First-principles data

Task: estimate the PBEsol ΔSCF on r2SCAN+rVV10 geometries result for a surface Ti atom (bonded to 5 N, and to O of the adsorbate; 0.1 Å below the adsorbate-free surface's top heavy atom) beside intact adsorbed iPrOH on TiN(100) (clean surface) (coverage 0.86 × 10¹⁴ cm⁻²) (remark: its lab check passed, but had no case like this; its calibration, in a metal, may not carry over).
Answer: Ti 2p3/2 BE (vs. E$_{F}$, one-point calibration to experiment) 454.89 eV

Task: estimate the r2SCAN ΔSCF on r2SCAN+rVV10 geometries result for a surface Ti atom (bonded to 8 Si, and to F of the adsorbate; 0.1 Å above the adsorbate-free surface's top heavy atom) beside intact adsorbed MoF6 on bare C54-TiSi2(001) (coverage 0.64 per nm²) (remark: its lab check passed, but had no case like this; the thin slab distorts; the surface is metastable, as it has a lower form; partly dissociated, with a bond stretched by over 18%; its calibration, in a metal, may not carry over; at best metastable, as a reacted form is lower; a bond of the surface opens).
Answer: Ti 2p3/2 BE (vs. E$_{F}$, one-point calibration to experiment) 454.21 eV